According to r2SCAN+rVV10, a single Mo adatom on Au(111) under 1.5% of biaxial compression has a distance to the nearest Au atom (at the easiest hop's saddle) of 2.68 Å, a height above the clean surface's outermost atom (at the easiest hop's saddle) of 2.09 Å, a Bader charge (at the easiest hop's saddle) of 0.69 e and a magnitude of its Hirshfeld spin moment (at the easiest hop's saddle) of 4.22 μB.